Simulation summary

- bare cubic TaN(100), distorted, reaction Hf(NMe2)4 → Hf(NMe2)3* + NMe2* (Hf(NMe2)4 = tetrakis(dimethylamido)hafnium) at a full inhibitor layer of 3-hexyne (bound by hexyne → C6H9* + ½ H2; 3.2 per nm²), less one molecule per cell,, 1.54 nm² supercell: rev-vdW-DF2//r²SCAN+rVV10 (remark: not checked against measurements; its electronic state is in doubt; the ideal slab's distortion is peculiar to this cell) ΔE, separated reactants → adsorbed products 0.16 eV